Computed values

[HSE03] Hf3S5Te in P31m: electron band mass = 0.57 mₑ
[DFT (PBEsol)] lanthanum manganese aluminum oxide (La2MnAlO6) in P4/mmm: average DOS within approximately ±0.2 eV of the Fermi level = 0.354 states/eV per atom, near-E_F spin polarization = -72.39 %, highest spin magnetic moment among all atomic sites = 2.328 Bohr magnetons
[vdW-DF3-opt2] intermetallic Sr2Rh2Pt in Immm: average DOS within approximately ±0.2 eV of the Fermi level = 0.767 states/eV per atom
[DFT (PBEsol)] intermetallic TiRu2Al in P4/mmm: average volume per atom = 13.7 A^3/atom
[PET-OMat-S (machine-learned potential)] ordered Sr1.5Ca1.5Zn in Pmmm: average volume per atom = 37.6 A^3/atom
[B3LYP] matlockite-type gadolinium oxychloride: magnetic moment per atom = 2.33 Bohr magnetons per atom
[r2SCAN+SOC] copper bismuth antimonide (CuBiSb) in I4mm: computed E_g = 0.00 eV
[DFT-LDA] barium gold vanadium selenide (BaAu2VSe4) in I222, spin-restricted: computed E_g = 0.00 eV
[WC] SrPt3B in P4mm (remark: doubtful: it includes the strain energy of another functional's geometry): E_form = -0.66 eV per atom
[HSE06 hybrid DFT] Cu2CdSiS2Se2 in C2: lattice parameter along the a axis = 11.99 Å, unit-cell parameter b = 5.605 Å, unit-cell parameter c = 5.614 Å, density = 4.838 g/cm3, ⟨d_NN⟩ = 2.277 Å, β angle of the conventional unit cell = 117.0 °
[B1WC] MgZn3S3Te in P3m1: computed E_g = 1.26 eV
[DFT-LDA] thallium aluminum fluoride (TlAlF6) in R-3: hole conductivity effective mass (directional harmonic mean) = 2.719 mₑ
[DFT-LDA] FeAu2Ga in Fm-3m (remark: not the ground state): μ_orb of the most magnetic element = 0.088 Bohr magnetons
[r2SCAN meta-GGA] EuCa6 in R-3, +1.2% biaxial strain in the (0001) plane (remark: doubtful: the average over energy may be far from the value at the Fermi level itself, and can even change the other way): average DOS within approximately ±0.2 eV of the Fermi level = 1.161 states/eV per atom
[PBEsol+D3] indium bismuth phosphide (In2BiP) in P-4m2: average volume per atom = 30.3 A^3/atom
[QSGW] barium molybdenum oxide (Ba2MoO5) in I4mm: computed E_g = 6.17 eV
[r2SCAN+D3(BJ)] W2S2SeTe in P3m1, -3% biaxial strain in the (0001) plane: strain component in the direction normal to (0001) = 1.223 %
[vdW-DF2] intermetallic CoFe3PtNi in Pm: average DOS within approximately ±0.2 eV of the Fermi level = 0.750 states/eV per atom, near-E_F spin polarization = -51.23 %, highest spin magnetic moment among all atomic sites = 2.726 Bohr magnetons
[r2SCAN meta-GGA] ordered Hf0.2Ti0.8W in P4/mmm: C33 = 241.3 GPa, C44 = 42.51 GPa, ν_VRH = 0.406, longitudinal wave speed c_L in a polycrystal = 4.316 km s⁻¹, polycrystalline transverse sound velocity = 1.714 km s⁻¹, Debye temperature from elastic constants = 227.7 K
[DFT (PBEsol)] EuSrTi2O6 in I-42m, at 2 GPa: ΔV/V_0 = -1.039 %
[PBEsol+DMFT] vanadium indium fluoride (VInF3) in Pm-3m: computed E_g = 2.85 eV
[revM11] ZnSnSSe in P63mc, +1% biaxial strain in the (0001) plane, other dimensions held: computed E_g = 5.23 eV
[vdW-DF2] intermetallic Mo4Ag3 in Fmmm (remark: doubtful: it includes the strain energy of another functional's geometry): E_form = 0.55 eV per atom
[HSE06 hybrid DFT] B2 NiMn in Pm-3m, +2% uniaxial strain along [001], other dimensions held: average DOS within approximately ±0.2 eV of the Fermi level = 0.135 states/eV per atom, near-E_F spin polarization = 100 %, highest spin magnetic moment among all atomic sites = 4.089 Bohr magnetons, strain energy = 2.673 meV/atom, applied uniaxial stress (σ > 0 for tension) = 3.601 GPa